{"compound": "AgGaTeS", "space_group": "Cc", "system": "Bi on Te's site", "method": "r2SCAN+rVV10, against HSE06's band edges", "depth of the donor charge transition level from the CBM [eV]": 1.37, "acceptor ionisation energy (E_A − E_V) [eV]": 1.01, "depth of the defect's deepest level from the nearer band edge [eV]": 0.62, "photon energy ħω_max at the maximum of the defect emission band [eV]": 0.85, "defect capture barrier E_b (classical) [eV]": 1.19}
{"compound": "wadsleyite (Mg2SiO4)", "space_group": "Imma", "system": "As on Si's site", "method": "r2SCAN, against HSE06's band edges", "depth of the donor charge transition level from the CBM [eV]": 2.78, "acceptor ionisation energy (E_A − E_V) [eV]": 3.92, "depth of the defect's deepest level from the nearer band edge [eV]": 2.78}
{"compound": "wurtzite silicon carbide", "system": "manganese at an interstitial site", "method": "r2SCAN, against HSE06's band edges", "depth of the donor charge transition level from the CBM [eV]": 0.40, "depth of the defect's deepest level from the nearer band edge [eV]": 0.93}
{"compound": "NiAs-type barium oxide", "space_group": "P63/mmc, #194", "system": "fluorine at an interstitial site", "method": "r2SCAN, against HSE06's band edges", "depth of the donor charge transition level from the CBM [eV]": 2.47, "depth of the defect's deepest level from the nearer band edge [eV]": 1.33, "acceptor ionisation energy (E_A − E_V) [eV]": 1.33}
{"compound": "SiSeS", "space_group": "P21/c, #14", "system": "iron on the silicon site", "method": "r2SCAN+rVV10, against HSE06's band edges", "depth of the donor charge transition level from the CBM [eV]": 3.33, "acceptor ionisation energy (E_A − E_V) [eV]": 1.29, "depth of the defect's deepest level from the nearer band edge [eV]": 1.29}
{"compound": "ordered Mg0.5Zn0.5O", "space_group": "P3m1, #156", "system": "copper on the zinc site", "method": "r2SCAN, against HSE06's band edges", "depth of the donor charge transition level from the CBM [eV]": 2.45, "acceptor ionisation energy (E_A − E_V) [eV]": 2.96, "depth of the defect's deepest level from the nearer band edge [eV]": 1.08}
{"compound": "BiSbTe3", "space_group": "P2/m", "system": "interstitial Cu", "method": "a hydrogen-like model (on r2SCAN+rVV10's band mass)", "remark": "a hydrogen-like estimate", "depth of the donor charge transition level from the CBM [eV]": 0.00, "depth of the defect's deepest level from the nearer band edge [eV]": 0.00}
{"compound": "Al17O21N3", "space_group": "P1", "system": "Co on Al's site", "method": "r2SCAN, against HSE06's band edges", "depth of the donor charge transition level from the CBM [eV]": 4.70, "acceptor ionisation energy (E_A − E_V) [eV]": 2.24, "depth of the defect's deepest level from the nearer band edge [eV]": 2.24, "photon energy ħω_max at the maximum of the defect emission band [eV]": 3.51, "defect capture barrier E_b (classical) [eV]": 2.71}
{"compound": "HfO2", "space_group": "Pca21", "system": "interstitial F", "method": "r2SCAN, against HSE06's band edges", "depth of the donor charge transition level from the CBM [eV]": 4.51, "acceptor ionisation energy (E_A − E_V) [eV]": 1.58, "depth of the defect's deepest level from the nearer band edge [eV]": 1.58}
{"compound": "vysotskite (palladium sulfide)", "space_group": "P42/m, #84", "system": "copper at an interstitial site", "method": "a hydrogen-like model (on r2SCAN's band mass)", "remark": "a hydrogen-like estimate", "depth of the donor charge transition level from the CBM [eV]": 0.02, "depth of the defect's deepest level from the nearer band edge [eV]": 0.02}
{"compound": "Sn2BeMgP4", "space_group": "I-4, #82", "system": "copper on the magnesium site", "method": "r2SCAN, against HSE06's band edges", "depth of the donor charge transition level from the CBM [eV]": 1.71, "acceptor ionisation energy (E_A − E_V) [eV]": 0.57, "depth of the defect's deepest level from the nearer band edge [eV]": 0.57, "photon energy ħω_max at the maximum of the defect emission band [eV]": 1.17, "defect capture barrier E_b (classical) [eV]": 2.62}
{"compound": "In3BiS4", "space_group": "Cc, #9", "system": "nitrogen at an interstitial site", "method": "r2SCAN+rVV10, against HSE06's band edges", "depth of the donor charge transition level from the CBM [eV]": 0.57, "acceptor ionisation energy (E_A − E_V) [eV]": 0.64, "depth of the defect's deepest level from the nearer band edge [eV]": 0.57}
{"compound": "GaBe2CuS4", "space_group": "I-42m, #121", "system": "bismuth on the sulfur site", "method": "r2SCAN, against HSE06's band edges", "depth of the donor charge transition level from the CBM [eV]": 2.44, "acceptor ionisation energy (E_A − E_V) [eV]": 2.02, "depth of the defect's deepest level from the nearer band edge [eV]": 1.39}
{"compound": "BiLaO3", "space_group": "R3c, #161", "system": "carbon at an interstitial site", "method": "r2SCAN, against HSE06's band edges", "depth of the donor charge transition level from the CBM [eV]": 1.66, "acceptor ionisation energy (E_A − E_V) [eV]": 2.73, "depth of the defect's deepest level from the nearer band edge [eV]": 2.03}
{"compound": "CaSn(BO3)2", "space_group": "R-3", "system": "O vacancy", "method": "r2SCAN, against HSE06's band edges", "depth of the donor charge transition level from the CBM [eV]": 2.76, "depth of the defect's deepest level from the nearer band edge [eV]": 2.76}
{"compound": "Zn6VO16P3", "space_group": "P1, #1", "system": "iron on the phosphorus site", "method": "r2SCAN, against HSE06's band edges", "depth of the donor charge transition level from the CBM [eV]": 3.47, "acceptor ionisation energy (E_A − E_V) [eV]": 2.74, "depth of the defect's deepest level from the nearer band edge [eV]": 2.45, "photon energy ħω_max at the maximum of the defect emission band [eV]": 1.65, "defect capture barrier E_b (classical) [eV]": 0.62}
{"compound": "Cu2Mg2Ca3P4", "space_group": "P-3m1, #164", "system": "interstitial copper", "method": "r2SCAN, against HSE06's band edges", "depth of the donor charge transition level from the CBM [eV]": 0.28, "acceptor ionisation energy (E_A − E_V) [eV]": 0.91, "depth of the defect's deepest level from the nearer band edge [eV]": 0.28}
{"compound": "Mo4Lu2O15", "space_group": "P21/c, #14", "system": "gold at an interstitial site", "method": "r2SCAN, against HSE06's band edges", "depth of the donor charge transition level from the CBM [eV]": 0.95, "depth of the defect's deepest level from the nearer band edge [eV]": 1.38, "acceptor ionisation energy (E_A − E_V) [eV]": 3.82}
{"compound": "orthorhombic ruthenium sesquisilicide", "system": "cobalt at an interstitial site", "method": "r2SCAN, against HSE06's band edges", "depth of the donor charge transition level from the CBM [eV]": 0.41, "acceptor ionisation energy (E_A − E_V) [eV]": 0.81, "depth of the defect's deepest level from the nearer band edge [eV]": 0.41}
{"compound": "LiNbO3-type zinc metastannate", "space_group": "R3c, #161", "system": "beryllium at an interstitial site", "method": "a hydrogen-like model (on r2SCAN's band mass)", "remark": "a hydrogen-like estimate", "depth of the donor charge transition level from the CBM [eV]": 0.01, "depth of the defect's deepest level from the nearer band edge [eV]": 0.05}
{"compound": "monoclinic lanthanum tantalate", "system": "sodium at an interstitial site", "method": "r2SCAN, against HSE06's band edges", "depth of the donor charge transition level from the CBM [eV]": 0.31, "depth of the defect's deepest level from the nearer band edge [eV]": 0.31}
{"compound": "ordered Ga0.25Al0.75N", "space_group": "Pm, #6", "system": "copper on the aluminum site", "method": "r2SCAN, against HSE06's band edges", "depth of the donor charge transition level from the CBM [eV]": 4.00, "acceptor ionisation energy (E_A − E_V) [eV]": 1.90, "depth of the defect's deepest level from the nearer band edge [eV]": 1.90, "photon energy ħω_max at the maximum of the defect emission band [eV]": 2.53, "defect capture barrier E_b (classical) [eV]": 3.19}
{"compound": "BeAg2SiS4", "space_group": "I-4, #82", "system": "sodium at an interstitial site", "method": "r2SCAN, against HSE06's band edges", "depth of the donor charge transition level from the CBM [eV]": 0.69, "acceptor ionisation energy (E_A − E_V) [eV]": 2.69, "depth of the defect's deepest level from the nearer band edge [eV]": 0.69}
{"compound": "NbSb3O8", "space_group": "P1, #1", "system": "tantalum on the antimony site", "method": "r2SCAN, against HSE06's band edges", "depth of the donor charge transition level from the CBM [eV]": 2.64, "depth of the defect's deepest level from the nearer band edge [eV]": 0.56}
{"compound": "β-zinc pyrovanadate", "system": "tungsten on the vanadium site", "method": "r2SCAN, against HSE06's band edges", "depth of the donor charge transition level from the CBM [eV]": 0.78, "depth of the defect's deepest level from the nearer band edge [eV]": 0.78}
{"compound": "columbite-type tin dioxide", "system": "chlorine at an interstitial site", "method": "a hydrogen-like model (on r2SCAN's band mass)", "remark": "a hydrogen-like estimate", "depth of the donor charge transition level from the CBM [eV]": 0.02}
{"compound": "InAlN2", "space_group": "Pna21", "system": "Cu on Al's site", "method": "r2SCAN, against HSE06's band edges", "depth of the donor charge transition level from the CBM [eV]": 1.68, "acceptor ionisation energy (E_A − E_V) [eV]": 1.96, "depth of the defect's deepest level from the nearer band edge [eV]": 1.10}
{"compound": "pseudowollastonite-type strontium germanate", "system": "carbon at an interstitial site", "method": "r2SCAN, against HSE06's band edges", "depth of the donor charge transition level from the CBM [eV]": 2.89, "acceptor ionisation energy (E_A − E_V) [eV]": 4.43, "depth of the defect's deepest level from the nearer band edge [eV]": 2.40}
{"compound": "Cu2GeO3", "space_group": "Cc, #9", "system": "gallium at an interstitial site", "method": "a hydrogen-like model (on r2SCAN's band mass)", "remark": "a hydrogen-like estimate", "depth of the donor charge transition level from the CBM [eV]": 0.09, "depth of the defect's deepest level from the nearer band edge [eV]": 0.09}
{"compound": "ordered CuIn0.5Al0.5Se0.5S1.5", "space_group": "P1, #1", "system": "bismuth on the sulfur site", "method": "r2SCAN, against HSE06's band edges", "depth of the donor charge transition level from the CBM [eV]": 1.15, "acceptor ionisation energy (E_A − E_V) [eV]": 1.50, "depth of the defect's deepest level from the nearer band edge [eV]": 0.72}
{"compound": "fergusonite lutetium niobate", "space_group": "C2/c, #15", "system": "lithium at an interstitial site", "method": "r2SCAN, against HSE06's band edges", "depth of the donor charge transition level from the CBM [eV]": 0.97, "depth of the defect's deepest level from the nearer band edge [eV]": 0.97}
{"compound": "ordered In1.5Al0.5O3", "space_group": "R-3, #148", "system": "potassium at an interstitial site", "method": "a hydrogen-like model (on r2SCAN's band mass)", "remark": "a hydrogen-like estimate", "depth of the donor charge transition level from the CBM [eV]": 0.03, "depth of the defect's deepest level from the nearer band edge [eV]": 0.03}